First-principles data

Formula	Symmetry	Method	Result
ZrGeSi(0 4 1)	Cmcm	DFT-r2SCAN	workfunction 4.61 eV
Tl2PdAs4Se8	P-1	r2SCAN+rVV10	shear elastic modulus 9 GPa; Young's modulus 24 GPa
V4Ba2KSi2N11	P4bm	an optimally tuned hybrid (PBE-based)	tuned short-range Fock exchange fraction α 24.8 %; spread of the Wannier function used for tuning 1.76 Å²
IrRuHfSc	F-43m	Meep, on r2SCAN	wire-grid extinction ratio (ER) at λ = 365 nm 33.7 dB; WGP transmittance at 365 nm 64 %
Ta3Sn4HfS8	P6_3/mmc	r2SCAN+rVV10	formation energy per atom -1.01 eV/atom
HfOS	C2/m	r2SCAN+rVV10	net spin moment 0.00 Bohr magnetons per atom
WTe	P6_3/m	r2SCAN+rVV10	calculated VBM–CBM gap 0.00 eV
EuTa2WS6	Amm2	DFT-r2SCAN	mass density 7.07 g/cm³; formation energy with respect to competing phases 86 meV atom⁻¹; cohesive energy Ec 5.71 eV/atom